Within DFT-r2SCAN, Sc3BO6 (space group Cmc21, No. 36) is found to have a k²_max (thickness-shear mode) of 3.4 %, a maximum effective transverse piezoelectric coefficient e31,f of 1.26 C/m2 and a maximum thin-film energy harvesting figure of merit of 10.8 GPa.